* N vacancy near the interface of a SiO2 layer on the polar faces of GaN, 0.7 Å into the GaN from interface 2, the N face, (000-1), of GaN against SiO2, total charge +1, reaction: among the atoms of the N vacancy + H2, a step that breaks Ga-H and Si-H and forms Ga-H and Si-H: HISS (remark: one path at one site in one model; a more direct path may be much lower; not checked against measurements) forward activation energy 0.94 eV
* Ge_2O≡Ge dangling bond near the Ge(001)/HfO2 interface, 0.4 Å into the Ge from interface 2, the lower (001) face of Ge against HfO2, total charge 0, reaction: Ge-H → H in one of that atom's back bonds: HISS (remark: one path at one site in one model; not checked against measurements) forward activation energy 1.72 eV, E_a,rev 0.66 eV, energy of the final state relative to the initial state 1.06 eV
* unsaturated Ga bond with As_2O back-bonds near the interface of Al2O3 on cation-terminated In0.5Ga0.5As(001), 0.5 Å into the In0.5Ga0.5As from interface 1, the upper cation-terminated (001) face of In0.5Ga0.5As against Al2O3, total charge 0, reaction: among the atoms of Ga• + HCl, a step that breaks As-In, In-O, O-Al and Cl-H and forms In-O, In-Cl, Ga-H and Al-O: r2SCAN+rVV10 (remark: one path at one site in one model; a more direct path may be much lower; an end point may not be fully relaxed; the reactants have a lower arrangement; not checked against measurements) forward activation energy 0.13 eV
* a Ge dangling bond (backed by two O and one Ge) near the interface of GeO2 on Ge(001) (model 2), 1.1 Å into the amorphous GeO2 from interface 1, total charge 0, reaction: Ge-H + H′2 → Ge-H′ + HH′: hybrid DFT (HSE06) (remark: one path at one site in one model; not checked against measurements) forward activation energy 2.77 eV, E_a,rev 2.30 eV, energy of the final state relative to the initial state 0.47 eV